With r²SCAN, we obtain for As5B3In2 (Imm2, no. 44) a density of 5.651 g/cm³, a mean distance to the nearest neighbour of 2.212 Å, a lattice constant a of 3.679 Å, a lattice constant b of 18.52 Å, a lattice constant c of 5.493 Å and a mean distance from the As site to its first shell of neighbours of 2.155 Å. Calculations on Al2AsSb (P-4m2, no. 115) with GGA-PBE yield a density of 4.920 g/cm³, a mean distance to the nearest neighbour of 2.687 Å, a lattice constant a of 5.201 Å, a lattice constant c of 3.127 Å and a mean distance from the Al site to its 6 nearest neighbours of 2.865 Å. Calculations on MnFeO3 (R3c) with GGA-PBEsol (remark: not the ground state) yield a density of 5.569 g/cm³, a mean distance to the nearest neighbour of 1.914 Å, a lattice constant a of 4.951 Å, a lattice constant c of 13.38 Å and a mean distance from the Mn site to its 6 nearest neighbours of 1.935 Å. In the lab, MnFeO3 (bixbyite, Ia-3) shows a density of 5.032 g/cm³ (X-ray). Calculations on AlIn2P5Sb2 (Cm, no. 8) with GGA-PBEsol yield a density of 4.401 g/cm³, a mean distance to the nearest neighbour of 2.522 Å, a lattice constant a of 7.583 Å, a lattice constant b of 4.490 Å, a lattice constant c of 14.71 Å and a β of the conventional cell of 99.20 °. Calculations on SSeSn2 (R-3m, no. 166) with GGA-PBEsol yield a density of 5.815 g/cm³, a mean distance to the nearest neighbour of 2.899 Å, a lattice constant a of 4.131 Å, a lattice constant c of 20.20 Å and a mean distance from the Sn site to its 6 nearest neighbours of 2.920 Å. Calculations on BiIn2P (P3m1, no. 156) with GGA-PBEsol yield a density of 6.244 g/cm³, a mean distance to the nearest neighbour of 2.646 Å, a lattice constant a of 4.425 Å, a lattice constant c of 7.366 Å and a mean distance from the Bi site to its 4 nearest neighbours of 2.849 Å. Calculations on Sc2SeTe2 (Cm, no. 8) with PBE+D3(BJ) yield a density of 5.859 g/cm³, a mean distance to the nearest neighbour of 2.827 Å, a lattice constant a of 15.63 Å, a lattice constant b of 3.727 Å, a lattice constant c of 8.301 Å and a β of the conventional cell of 96.27 °. With GGA-PBE, we obtain for Ga2SeTe3Tl2 (Cmcm, no. 63) a density of 6.703 g/cm³, a mean distance to the nearest neighbour of 2.790 Å, a lattice constant a of 12.00 Å, a lattice constant b of 12.20 Å and a lattice constant c of 6.834 Å. With GGA-PBE, we obtain for the cobalt silver tin antimonide CoAgSnSb (Pmn2_1, no. 31) a density of 8.555 g/cm³, a mean distance to the nearest neighbour of 2.654 Å, a lattice constant a of 3.260 Å, a lattice constant b of 8.744 Å, a lattice constant c of 5.546 Å and a mean distance from the Sn site to its 6 nearest neighbours of 2.845 Å. Calculations on the zirconium cobalt nickel silicide Zr3Co2Ni2Si5 (Pmm2, no. 25) with GGA-PBE yield a density of 5.707 g/cm³, a mean distance to the nearest neighbour of 2.434 Å, a lattice constant a of 4.017 Å, a lattice constant b of 4.028 Å, a lattice constant c of 11.68 Å and a mean distance from the Zr site to its 10 nearest neighbours of 2.752 Å. Calculations on C2O6Zr (C222, no. 21) with GGA-PBE yield a density of 3.078 g/cm³, a mean distance to the nearest neighbour of 1.446 Å, a lattice constant a of 4.274 Å, a lattice constant b of 9.520 Å, a lattice constant c of 5.602 Å and a mean distance from the C site to its 4 nearest neighbours of 1.401 Å. Calculations on elemental selenium (Se) (Pm-3m, no. 221) (starting from the R-3m structure) with PBE+D3(BJ) yield a density of 6.029 g/cm³, a mean distance to the nearest neighbour of 2.791 Å, a lattice constant a of 2.791 Å and a shortest distance from Se to another atom of 2.791 Å. Experimentally, Se (phase not stated) has a density of 4.79 g/cm³ (at STP). With GGA-PBE, we obtain for AgIn2 intermetallic (P6/mmm, no. 191) a density of 7.801 g/cm³, a mean distance to the nearest neighbour of 3.024 Å, a lattice constant a of 5.233 Å, a lattice constant c of 3.030 Å and a mean distance from the In site to its 11 nearest neighbours of 3.218 Å. Calculations on the niobium nitride Nb4N (Pm-3m, no. 221) with GGA-PBEsol yield a density of 8.349 g/cm³, a mean distance to the nearest neighbour of 2.300 Å, a lattice constant a of 4.249 Å and a mean distance from the Nb site to its first shell of neighbours of 2.711 Å. With GGA-PBEsol, we obtain for the silver zinc tin telluride Ag2ZnSnTe4 (Aem2, no. 39) a density of 6.022 g/cm³, a mean distance to the nearest neighbour of 2.663 Å, a lattice constant a of 8.931 Å, a lattice constant b of 9.013 Å and a lattice constant c of 12.47 Å. With GGA-PBEsol, we obtain for Li8O3S (P-42m, no. 111) a density of 1.341 g/cm³, a mean distance to the nearest neighbour of 1.826 Å, a lattice constant a of 4.578 Å, a lattice constant c of 8.011 Å and a mean distance from the Li site to its first shell of neighbours of 1.789 Å. Calculations on vanadium(V) sulfide (V2S5) (Pmmn, no. 59) with GGA-PBE yield a density of 2.183 g/cm³, a mean distance to the nearest neighbour of 2.141 Å, a lattice constant a of 4.323 Å, a lattice constant b of 13.93 Å, a lattice constant c of 6.626 Å and a shortest distance from V to another atom of 2.013 Å. As measured, V2S5 (phase not stated) has a density of 3 g/cm³ (specific gravity). With GGA-PBE, we obtain for Mg5S4Se (R3m, no. 160) a density of 2.295 g/cm³, a mean distance to the nearest neighbour of 2.475 Å, a lattice constant a of 4.072 Å, a lattice constant c of 49.68 Å and a mean distance from the Mg site to its 4 nearest neighbours of 2.491 Å. With r²SCAN, we obtain for CdMg4S3Se2 (R3m, no. 160) a density of 3.136 g/cm³, a mean distance to the nearest neighbour of 2.487 Å, a lattice constant a of 4.115 Å, a lattice constant c of 50.24 Å and a mean distance from the Mg site to its 4 nearest neighbours of 2.512 Å. Calculations on SrTl intermetallic (Pm-3m, no. 221) with GGA-PBE (remark: doubtful) yield a density of 6.955 g/cm³, a mean distance to the nearest neighbour of 3.564 Å and a mean distance from the Tl site to its 8 nearest neighbours of 3.564 Å. With GGA-PBEsol, we obtain for AgAlSn (I4mm) a density of 7.122 g/cm³, a mean distance to the nearest neighbour of 2.862 Å, a lattice constant a of 3.097 Å, a lattice constant c of 12.33 Å and a mean distance from the Al site to its 12 nearest neighbours of 3.003 Å. With GGA-PBE, we obtain for the chromium molybdenum oxide Cr2MoO9 (P-3m1, no. 164) a density of 3.817 g/cm³, a mean distance to the nearest neighbour of 1.820 Å, a lattice constant a of 5.205 Å, a lattice constant c of 6.378 Å and a mean distance from the Cr site to its 6 nearest neighbours of 1.813 Å. Calculations on Mo2SSe2Te (P3m1, no. 156) (P3m1 atomic arrangement with 27% mixed pairs) with rev-vdW-DF2 yield a density of 6.702 g/cm³, a mean distance to the nearest neighbour of 2.535 Å, a lattice constant a of 3.328 Å and a lattice constant c of 26.33 Å. Calculations on the lead bismuth tin oxide PbBi2SnO6 (P4/mmm, no. 123) with GGA-PBEsol yield a density of 8.719 g/cm³, a mean distance to the nearest neighbour of 2.332 Å, a lattice constant a of 6.097 Å, a lattice constant c of 4.302 Å and a mean distance from the Bi site to its 6 nearest neighbours of 2.154 Å. Calculations on calcium fluoride hydride (CaHF) (F-43m, no. 216) with GGA-PBE yield a density of 2.438 g/cm³, a mean distance to the nearest neighbour of 2.369 Å, a lattice constant a of 5.470 Å and a mean distance from the Ca site to its 8 nearest neighbours of 2.369 Å. Calculations on AlInNSb (Pmm2, no. 25) with GGA-PBEsol yield a density of 5.579 g/cm³, a mean distance to the nearest neighbour of 2.182 Å, a lattice constant a of 3.182 Å, a lattice constant b of 4.302 Å, a lattice constant c of 6.035 Å and a mean distance from the In site to its 2 nearest neighbours of 2.298 Å. With PBE+D3(BJ), we obtain for Ga4SSe2Te (P3m1, no. 156) (remark: doubtful) a density of 4.923 g/cm³. With GGA-PBE, we obtain for the indium aluminum phosphide In2AlP3 (P-3m1, no. 164) (P3m1 atomic arrangement with 17% mixed pairs) a density of 4.947 g/cm³, a mean distance to the nearest neighbour of 2.665 Å, a lattice constant a of 3.816 Å and a lattice constant c of 18.61 Å. With GGA-PBEsol, we obtain for RuFe2Co (P4/mmm) a density of 9.610 g/cm³, a mean distance to the nearest neighbour of 2.455 Å, a lattice constant a of 2.847 Å, a lattice constant c of 5.792 Å and a mean distance from the Co site to its 14 nearest neighbours of 2.616 Å. Calculations on the ruthenium nickel silicide Ru3NiSi8 (Cmmm, no. 65) with LDA yield a density of 5.725 g/cm³, a mean distance to the nearest neighbour of 2.354 Å, a lattice constant a of 7.876 Å, a lattice constant b of 11.24 Å, a lattice constant c of 3.843 Å and a mean distance from the Ru site to its 8 nearest neighbours of 2.425 Å. With rev-vdW-DF2, we obtain for BP (P63/mmc) a density of 2.174 g/cm³, a mean distance to the nearest neighbour of 1.855 Å, a lattice constant a of 3.212 Å, a lattice constant c of 7.143 Å and a mean distance from the P site to its 3 nearest neighbours of 1.855 Å. Measurements on BP (cubic, F-43m) find a density of 2.97 g/cm³. Calculations on AlBN2 (R3m, no. 160) with rev-vdW-DF2 yield a density of 3.280 g/cm³, a mean distance to the nearest neighbour of 1.649 Å, a lattice constant a of 2.865 Å, a lattice constant c of 14.06 Å and a mean distance from the Al site to its 3 nearest neighbours of 1.813 Å.